trigonal Cd2SeBr2 (P3m1)
functional: HSE06+D3
calculated energy gap: 1.43 eV